hcp-Ru symmetric tilt GB, GB plane (20-27), tilt axis [1-210] / r2SCAN (remark: not checked against measurements; a lower structure may exist; the work of separation may be too high; may not be converged; the cut leaves faces that lie above the crystal's plain ones) / work of separation 5.25 J/m²
CoSi2, densely packed step exposing a triangular microfacet (step B) on the (111) facet, CaF2 type, unreconstructed, intact Si-Co-Si terrace layer, step height 1 layer, vicinal plane (221), terrace width 10.8 Å, 3rd lowest-energy edge (PBEsol, midpoint μ), min. CN = 4 at Co, ΔN_Si = −1 per period vs. bulk + terraces / LDA on rescaled PBEsol geometries (remark: such dipoles came out smaller than the few measured ones) / step dipole moment per period (positive if it lowers the work function) 0.399 D
the gas-phase protolysis SiHCl3 + HCOOH → SiHCl2OCHO + HCl / ωB97M-V//ωB97X-D3(BJ) / reaction enthalpy at 298 K 2.3 kJ/mol / Gibbs energy of reaction at 100 °C and 1 bar 6.1 kJ/mol / Gibbs energy of reaction at 200 °C and 1 bar 7.2 kJ/mol / Gibbs energy of reaction at 300 °C and 1 bar 8.3 kJ/mol / Gibbs energy of reaction at 400 °C and 1 bar 9.3 kJ/mol
amorphous Si36N22C28H54 (SiCN:H, [H] = 39 at.%), reaction Si-CH3 + HBr → Si-Br + CH4 of one molecule with one Si-CH3 bond, single site chosen for a low-energy product: bond length 1.87 Å, Si under attack with 2 N and 2 C neighbors, departing C with 3 H and 1 Si neighbors and angles to the bond of 110°, 111° and 113° / PBE0-D3(BJ) on r2SCAN+rVV10 geometries (remark: the same calculation in r2SCAN+rVV10 missed its lab check on reaction energies; the glass is a bond-switching model) / reaction energy (from the free gas and the empty glass, with the by-product removed to the gas, negative if favourable) -1.39 eV
bare (111)-oriented platinum surface, Ru atom (in C10H9Ru; bonded to 10 C, and to Pt of the surface) of the adsorbed product of the step RuCp2 → C10H9Ru* + H* (RuCp2 dissociates at a C-H bond of a ring), adsorption density 0.94 nm⁻² / r2SCAN ΔSCF on r2SCAN+rVV10 geometries (remark: its lab check passed, but had no case like this; the program warned about the relaxation's electronic state; its calibration, in a metal, may not carry over; the product may have lower forms; less sure for a transition metal in a compound) / core-level Ru 3d5/2 binding energy (from the Fermi level, calibrated to one measured line) 280.40 eV
reaction [TaF2(OH)3(H2O)](aq) ⇌ [TaF2(OH)4]⁻(aq) + H⁺(aq) / r2SCAN-D4/SMD//B3LYP-D4 with no outer waters and a literature proton hydration energy (remark: the same calculation in ωB97M-V/SMD missed its lab check; the method's mean absolute error on like measurements is 4.0 log units) / pKa at 25 °C 3.5
In-Ga-Zn oxide (amorphous, 1:1:2 metal atomic ratio), O atom (bonded to 2 In and 2 Zn; 3.83 Å from the defect) at an O vacancy (charge 0; the missing O was bonded to 1 In, 1 Ga and 2 Zn; nearest metals Zn at 1.6 Å, In at 1.9 Å, Zn at 2.3 Å, Ga at 2.5 Å and Zn at 3.2 Å) / r2SCAN (remark: such values missed their lab check; a learned potential made the glass; it may ionize in a larger cell; includes a lasting rearrangement of the glass) / quadrupole coupling C_Q of ¹⁷O -2.13 MHz / field-gradient asymmetry η 0.77
NbC [Fm-3m], (110) surface, 15.8 Å slab, with a stepped cut in a cell of 4.48 × 6.34 Å, for the outermost C atom / r2SCAN (remark: may depend on the slab's thickness; r2SCAN probably overstates the clean faces' magnetism) / Bader charge -1.64 e / shortest C-Nb distance 2.196 Å
HfO2 in the tetragonal P42/nmc structure with Co replacing 6.25% of the cations, charge-balanced by vacancies on 3.12% of the O sites, fully relaxed, single Hf30Co2O62 SQS / r2SCAN (remark: the same calculation in r2SCAN+rVV10 missed its lab check; the tetragonal cell is distorted, and is tetragonal only on average) / mean static permittivity (at fixed strain) 34.7 / lowest principal static permittivity (at fixed strain) 19.3 / middle principal static permittivity (at fixed strain) 32.4 / highest principal static permittivity (at fixed strain) 52.3
polar orthorhombic (Pca21) ZrO2 with Sr on 6.25% of the cation sites and compensating vacancies on 3.12% of the O sites, (001) film at 0% biaxial strain, one quasi-random Zr30Sr2O62 cell, single domain, axis 1 the long one and 3 along the polarization as counted from fluorite / r2SCAN+rVV10 (remark: not checked against measurements) / elastic constant C11 339 GPa / elastic constant C22 334 GPa / elastic constant C33 340 GPa / elastic constant C23 111 GPa / elastic constant C13 107 GPa / elastic constant C12 133 GPa
Si0.5Ge0.5(100) 2×1 with a single H bonded to each dimer atom, etch step (*Ge)2(*SiH)GeH + CF3(g) → (*Ge)2(*SiH)Ge• + CHF3(g) (CF3• taking H), A = 1.22 nm² per surface cell / HSE06-D3(BJ)//r2SCAN+rVV10 with a ωB97M-V cluster correction (remark: not checked against measurements; one random arrangement of the alloy) / adsorption energy before reaction (negative if bound) -0.15 eV / reaction energy (from the separated reactants to the separated products) -1.63 eV / reaction energy (from the separated reactants to the adsorbed products, before desorption) -1.79 eV / desorption energy of the gaseous product 0.16 eV
In-Ga-Zn oxide (amorphous, 3:1:2 metal atomic ratio), O atom (bonded to 1 In and 2 Zn; 3.12 Å from the defect) at an O vacancy holding one H (charge -1; as H on metal; the missing O was bonded to 1 In, 1 Ga and 2 Zn; nearest metals Zn at 1.9 Å, Ga at 1.9 Å, Zn at 2.4 Å, In at 3.2 Å and Ga at 3.4 Å) / LAK on r2SCAN geometries (remark: such values missed their lab check; a learned potential made the glass; it may ionize in a larger cell; metals trap two of the electrons, and in HSE06 such forms are almost never as stable as charge +1) / quadrupole coupling C_Q of ¹⁷O 4.51 MHz